otherwise clean Si(001)-2×1, reaction AsH2* → AsH* + H* (decomposition of an adsorbed fragment; the group's H moves to a surface Si atom that is bonded to its site, and its As atom bonds to a surface Si atom that is bonded to its site) at neighbouring atoms of two dimers in one row (Si-AsH2 and Si-H), 2.36 nm² cell
functional: r2SCAN+rVV10
remark: this method missed its lab check on barriers; a state with two lone dangling bonds may have a lower, spin-polarized form; the reference surface isn't in its lowest form
activation energy barrier (Ea): 0.47 eV
barrier for the reverse reaction: 0.91 eV